First-principles data

Formula	Symmetry	Case	Method	Result
Ge5Si4C	Imm2	Ga substituting for Si (site 1 of 4), 1 in 20	PBEsol	substitution energy 0.05 eV
TaV₂SnS₈	P2/m	-	r2SCAN+D3(BJ)	reflectance at 589 nm 32.61 %; refractive index at 589 nm 3.237; extinction coefficient at 589 nm 1.122; refractive index at 193 nm 2.000; extinction coefficient at 193 nm 1.721
Pd₂Au₂Cu (110) surface	C2/m	3.5 Å film	EAM (force field)	surface energy 1.67 J/m2
KNa2VO4	I-42m	Cs substituting for Na, 1 in 8	CAM-B3LYP	calculated widest gap near the Fermi level 8.717 eV; calculated gap between filled and empty levels 8.717 eV